DFT results

- InSb, (110)-oriented slab, ~9 Å thick: HSE06@PBE ionization potential 4.83 eV
- Cd2ZnS2Se in Imm2, (100) surface, 8.1 Å film: HSE06 ionization potential 6.56 eV
- rhombohedral ScInO3(11-20) surface in R3c, 10.8 Å thick layer: PBEsol ionization potential 6.64 eV
- GaP, (10-10)-oriented slab, about 10 Å thick, with nitrogen in place of the outermost phosphorus: AM05 ionization potential 4.91 eV
- cubic LaOF(110) surface in F-43m, 10.2 Å thick layer: LDA ionization potential 5.02 eV
- InAl2N3 in P3m1, (11-20) surface, 8.1 Å film: LDA ionization potential 5.37 eV
- monoclinic ordered Cd0.75Zn0.25Se0.5Te0.5(010) surface in Cm, 4.4 Å thick layer: HSE06@PBE ionization potential 6.10 eV
- rhombohedral NaSbTe2(11-20) surface in R-3m, 10.9 Å thick layer: LDA ionization potential 4.78 eV
- trigonal ordered Ga0.5Al0.5P0.5Sb0.5(11-20) surface in P3m1, 8.2 Å thick layer: HSE06 ionization potential 5.44 eV
- α-cristobalite GeO2 in P41212, (001) surface, 7.2 Å film: PBEsol ionization potential 8.07 eV
- HfZrSe4 in P21/m, sheet, 1 layer: PBE+D3(BJ) ionization potential 5.48 eV
- tetragonal KCdSb(100) surface in P4/nmm, 11.9 Å thick layer: PBEsol ionization potential 3.34 eV
- Hf2SnS3O3, atomically thin sheet: RPBE (remark: doubtful) ionization potential 5.71 eV
- rhombohedral Bi2Se3, atomically thin sheet, 3 ML: PBEsol+D3(BJ) ionization potential 5.43 eV
- zinc-blende GaAs in F-43m, (110) surface, 14.2 Å film: HSE06@PBE ionization potential 5.26 eV [experiment: ionisation energy = 5.5 eV (zinc blende, single crystal, (110) face, cleaved in UHV)]
- WSSe, neutral W-site vacancy in a sheet, calculated in a cell of 36 atoms: PBE (remark: doubtful) ionization potential 4.94 eV
- chalcopyrite AgInSe2(110) surface in I-42d, 8.6 Å thick layer: r2SCAN ionization potential 5.88 eV
- tetragonal BeZnSe2(110) surface in I-42d, 5.8 Å thick layer: PBEsol+D3(BJ) ionization potential 5.99 eV
- orthorhombic ordered Cd0.8Zn0.2S0.6Se0.4(100) surface in Imm2, 6.2 Å thick layer: LDA ionization potential 5.91 eV
- monoclinic ordered PbSe0.2Te0.8(100) surface in C2/m, 6.6 Å thick layer: vdW-DF-cx ionization potential 4.49 eV
- monoclinic MgGeO3(001) surface in C2/m, 11.9 Å thick layer: r2SCAN ionization potential 7.52 eV
- rhombohedral PbBrI in R3m, atomically thin sheet, 3 ML: rev-vdW-DF2 (remark: doubtful) ionization potential 6.34 eV
- beta-GaS in P63/mmc, atomically thin sheet, 1 layer thick: PBE+D3(BJ) ionization potential 6.26 eV [experiment: GaS (P63/mmc): ionisation energy = 6.5 eV]
- monoclinic ordered AlP0.25As0.75(010) surface in Cm, 10.0 Å thick layer: HSE06@PBE ionization potential 5.82 eV
- monoclinic PtPdSe2S2(001) surface in P21/c, 11.3 Å thick layer: TPSS ionization potential 4.60 eV
- rhombohedral ordered Hg0.5Zn0.5S0.5Se0.5(11-20) surface in R3m, 8.1 Å thick layer: PBE ionization potential 5.71 eV
- Sb2Se2Te in R3m, sheet, 2 layers: LDA (remark: doubtful) ionization potential 4.88 eV
- cubic Li2O(111) surface in Fm-3m, 5.3 Å thick layer: PBE+D3 ionization potential 4.10 eV
- Si2GeSn in R3m, (11-20) surface, 4.1 Å film, hydrogen-capped: HSE06 ionization potential 5.39 eV
- LiCl, (10-10)-oriented slab, ~14 Å thick: HSE06@PBE ionization potential 8.53 eV
- ScAlN2 in R-3m, (10-10) surface, 5.3 Å film: PBEsol ionization potential 4.54 eV
- monoclinic ScCu3In2O6(010) surface in C2/m, 14.8 Å thick layer: HSE06 ionization potential 4.79 eV